DFT results

formula  symmetry  system  functional  result
Ti<sub>4</sub>Ta<sub>2</sub>C<sub>5</sub> (10-1) surface  C2/m  Ta-terminated, with Ti<sub>4</sub>C<sub>5</sub> beneath  r²SCAN  outer atoms move out from slab middle (Ta) -0.26 Å
ZnSn(Sb<sub>0.104</sub>P<sub>0.896</sub>)<sub>2</sub>  I-42d  random solid solution  r2SCAN+rVV10  mean nearest neighbour distances (Zn–Sb) 2.59 Å; mean nearest neighbour distances (Zn–P) 2.38 Å; mean nearest neighbour distances (Sn–Sb) 2.74 Å; mean nearest neighbour distances (Sn–P) 2.53 Å